{"compound": "orthorhombic MnFePtCo", "space_group": "Pmmm", "system": "+0.5% biaxial strain in the (100) plane", "method": "GGA-PBEsol", "longest distance from Mn to its first shell of neighbours [Å]": 2.599}